Calculated properties

compound	system	functional	remark	log10 of an upper bound on the rate constant in s⁻¹ (300 °C, in 100 Pa of N2)
the gas-phase reaction Ir(MeCp)(cod) → Ir(MeCp) + cod	cod: 1,5-cyclooctadiene	a collision-limit estimate on ωB97M-V//PBE0-D3(BJ) with Lindemann falloff	not checked against measurements; the products need a change of spin	-23.0
gas-phase reaction SiH2I2 → SiHI2 + H	-	a collision-limit estimate on PBE0-D3(BJ) with Lindemann falloff	not checked against measurements	-16.4
gas-phase reaction Al(CH3CH(CH3)O)(N(CH3)2)2 → Al(CH3CH(CH3)O)(N(CH3)2) + N(CH3)2	-	a collision-limit estimate on PBE0-D3(BJ) with Lindemann falloff	not checked against measurements	-12.6
gas-phase reaction Al(CH3O)(CH3)2 → Al(CH3)2 + CH3O	-	a collision-limit estimate on ωB97M(2)//PBE0-D3(BJ) with Lindemann falloff	not checked against measurements	-26.5